{"compound": "Nb₂MoGe₂ (niobium molybdenum germanide)", "space_group": "P4/mbm", "method": "DFT-r2SCAN", "net magnetic moment [μB per atom]": 0.00}
{"compound": "Ag₄Sn₃ intermetallic", "space_group": "R3̄m", "system": "start: r²SCAN", "method": "G₀W₀@r2SCAN", "lifetime of electrons at 2 eV by G0W0 [fs]": 14.7, "inelastic mean free path of electrons at 2 eV by G0W0 [nm]": 19.0, "lifetime of holes at 2 eV by G0W0 [fs]": 11.6, "inelastic mean free path of holes at 2 eV by G0W0 [nm]": 11.6, "inelastic mean free path of electrons at 5 eV by G0W0 [nm]": 3.8}
{"compound": "pyrochlore Hf₂La₂O₇", "method": "DFT-r2SCAN", "share of the positive part of the expansion at 300 K that modes with a negative Grüneisen parameter cancel, by r2SCAN [%]": 0.00, "mean linear thermal expansion at 300 K in the full quasi-harmonic approximation by r2SCAN [10⁻⁶/K]": 9.6, "measured": "linear thermal expansion coefficient = 8.76 10⁻⁶/K"}
{"compound": "Na₆Ni₃Si₃₄ (sodium nickel silicide)", "space_group": "R3̄m", "system": "temperature: 300, mass of: Na, mass: 28.1", "method": "Boltzmann equation in the hybrid HSE06, with Na's mass set to 28.1", "remark": "without scattering by electrons; metallic, and in good metals electrons carry most of the heat; the lattice part leaves out scattering by electrons, so may be too high", "lattice thermal conductivity along b at 300 K by the Boltzmann equation in HSE06, with one element's mass changed [W/(m K)]": 4.66, "lattice thermal conductivity along c at 300 K by the Boltzmann equation in HSE06, with one element's mass changed [W/(m K)]": 4.77}